Simulation summary

| crystal | symmetry | system | functional | remark | net magnetic moment μ [μB per atom] |
|---|---|---|---|---|---|
| Cr6Rh5Pt | Immm | (001) surface, 11.2 Å film | LDA | doubtful: the cells may be in different spin or electronic states, so their differences needn't come from the stated change | 0.29 |